DFT results

Q: What does DFT-HSE06 give for a (11-20)-oriented surface of hexagonal FrZnAs (space group P-6m2) (8.5 Å film)?
A: The surface energy per unit area is 0.25 J/m².

Task: estimate the DFT-HSE06 result for a (10-10)-oriented surface of trigonal Zr4CN3 (space group P-3m1) (13.8 Å film) (remark: doubtful: it includes the strain energy of another functional's geometry).
Answer: surface energy per unit area 2.35 J/m²

Task: estimate the r2SCAN+SOC result for the (110) surface of TiIn (space group Pmma) (10.2 Å film).
Answer: surface energy per unit area 1.36 J/m²

Task: estimate the r2SCAN+SOC result for a (110)-oriented surface of cubic NbW2Mo (space group F-43m) (9.0 Å film).
Answer: surface energy per unit area 3.13 J/m²